First-principles data

| Formula | System | Method | Remark | Energy of the crystal that it was cut from relative to the bulk monoclinic (P21/c) phase [meV per cation] |
|---|---|---|---|---|
| free-standing ZrO₂ slab (parent phase: polar orthorhombic Pca21, orientation: (001), cation layers: 2) | polar axis c, with 2 × (O replaced by 2 F) on each face per 27 Å² cell, faces named by its polarization as cut | LDA on r²SCAN+rVV10 geometries | not checked against measurements | 40.1 |
| a free-standing (111) film of 5 cation layers cut from polar orthorhombic (Pca21) HfO2 | polar axis c, with 4 × (O replaced by NH) on each face per 45 Å² cell | LDA on r²SCAN+rVV10 geometries | not checked against measurements | 48.6 |
| free-standing Hf₀.₅Zr₀.₅O₂ slab (parent phase: polar orthorhombic Pca21, orientation: (001), cation layers: 6) | polar axis c, Hf and Zr in alternate planes, with 2 × (F⁻ added on the positive face and O replaced by F on the negative face) per 26 Å² cell, faces named by its polarization as cut | r²SCAN on r²SCAN+rVV10 geometries | not checked against measurements | 55.3 |